one Pd adatom at the A step of Ru(0001), the step with a square microfacet; r2SCAN+rVV10 (remark: this method missed its lab check on barriers; the program warned about an electronic state; the slab's magnetism may be an artefact); barrier for descending the step by exchange, from its upper edge: 0.931 eV; Ehrlich-Schwoebel barrier by exchange (descent saddle less terrace saddle): 0.721 eV
a single Zr adatom at a close-packed step of V(110); r2SCAN+rVV10 (remark: this method missed its lab check on barriers; the search for paths was incomplete); barrier for descending the step by exchange, from its upper edge: 0.784 eV